r²SCAN+U+rVV10 run on VTcCl₆ [#10] finished: net magnetic moment = 0.00 μB per atom
r2SCAN run on TiTaNi₆ [#187] finished: net magnetic moment = 0.00 μB per atom